Calculated properties

* (101) surface of α-cristobalite SiO2 with a single-silanol density of 4.9 per nm², one impact of a neutral 50 eV Ar atom, normal incidence, impact parameter 0.60 Å to H (0.1 Å above the top) and 1.31 Å to O (0.3 Å below the top), slab at 0 K: r2SCAN molecular dynamics (remark: one trajectory, not a mean) minimum projectile–H separation during the impact 1.37 Å, minimum projectile–O separation during the impact 1.75 Å, minimum projectile–Si separation during the impact 1.70 Å